First-principles data

| formula | system | theory | remark | result |
|---|---|---|---|---|
| low-density non-crystalline InGaZnO₄ (mass density 5.53 g/cm³) | Ga atom (neighbours O at 1.82, 1.83, 1.83 and 1.86 Å; nearest metal Zn at 3.08 Å), defect-free, melt-quenched sample 3 | LAK ΔSCF on r2SCAN geometries | not checked against measurements; a learned potential made the glass | core-level Ga 2p binding-energy shift (relative to its element's mean in the defect-free film) -0.34 eV |
| amorphous InGaZnO_x (In/Ga/Zn molar ratio 3/1/1) | Ga atom (neighbours O at 1.85, 1.87, 1.89, 2.05 and 2.06 Å; nearest metal Zn at 2.90 Å), defect-free, melt-quenched sample 3 | r2SCAN ΔSCF | not checked against measurements; a learned potential made the glass | core-level Ga 2p binding-energy shift (relative to its element's mean in the defect-free film) 0.06 eV |
| β-Ga₂O₃ | Pb_Ga, charge +1, on the Ga site with 6 O at 1.94 to 2.07 Å, atom: Ga with 4 O at 1.82 to 1.86 Å, 3.4 Å from the defect | HSE06 ΔSCF on r2SCAN geometries | such values missed their lab check, which had only other elements | core-level Ga 2p binding-energy shift (relative to the same site in the perfect crystal) 0.45 eV; core-level Ga 2p binding-energy shift (relative to the mean over Ga's sites in the perfect crystal) 0.49 eV |
| α-GaN | V_Ga-V_N, charge 0, atom: Ga with 3 N at 1.86 to 1.88 Å, 2.3 Å from the defect | r2SCAN ΔSCF | such values missed their lab check, which had only other elements; less sure, as charge may have moved towards the hole | core-level Ga 2p binding-energy shift (relative to the perfect crystal) 1.00 eV; final-state (screening) part of the Ga 2p shift (relative to the perfect crystal) -0.18 eV |